Computed values

At the ωB97M-V//r2SCAN+rVV10 level, the reaction GeH3Cl(g) → GeH3* + Cl* (dissociative adsorption) at neighbouring atoms of two dimers in one row (bare Si and bare Si) on otherwise hydrogen-covered silicon (001)-(2×1) surface (2.36 nm² cell) (remark: not checked against measurements) shows a precursor-state adsorption energy before reaction (negative = bound) of -0.81 eV and a reaction energy from separated reactants to product of -3.30 eV.